1. C10H10Br4N2Pt [C2/m]: rVV10 electron effective mass m* 2.78 m0
2. MgCdCl2 [C2/m]: hybrid DFT (HSE06) (remark: doubtful) electron effective mass m* 0.16 m0
3. orthorhombic Pb$_2$Ga$_2$O$_5$ [Immm, orthorhombic]: DFT (r2SCAN) electron effective mass m* 0.89 m0
4. monoclinic C$_3$H$_6$N$_6$O$_5$ [P2$_1$/c, monoclinic], 6 GPa: r²SCAN+D3(BJ) (remark: doubtful) electron effective mass m* 4.94 m0
5. monoclinic ordered CuAlSi$_{0.5}$Ge$_{0.5}$Se$_4$ [C2, monoclinic]: DFT (r2SCAN) electron effective mass m* 0.65 m0
6. orthorhombic V$_2$MoO$_8$ [Cmm2, orthorhombic], [100] axis strained uniaxially by -1.5%: GLLB-SC electron effective mass m* 1.24 m0
7. PbTi2SnO6 [Amm2], -1.5% uniaxial strain along [100], other dimensions held: DFT (r2SCAN) (remark: doubtful) electron effective mass m* 1.25 m0
8. monoclinic C$_6$H$_6$N$_2$OSe$_2$ [P2$_1$, monoclinic]: rVV10 (remark: doubtful) electron effective mass m* 4.53 m0
9. monoclinic C$_2$H$_6$N$_4$Se$_2$ [P2$_1$/c, monoclinic], +0.5% (001) biaxial strain: rVV10 (remark: doubtful: the cell may not be fully relaxed) electron effective mass m* 2.96 m0
10. trigonal Li$_2$Ti$_7$Nb$_6$O$_{30}$ [P3, trigonal], [1$\bar{1}$00] axis strained uniaxially by -4.5%: hybrid DFT (HSE06) electron effective mass m* 3.03 m0
11. Ti3FeO6 [Cmc21]: LAK (remark: doubtful: the gap is so narrow that the bands may be inverted) electron effective mass m* 4.86 m0
12. tetragonal ordered In$_{0.8}$Ga$_{0.2}$P$_{0.8}$As$_{0.2}$ [I$\bar{4}$m2, tetragonal]: mBEEF electron effective mass m* 0.07 m0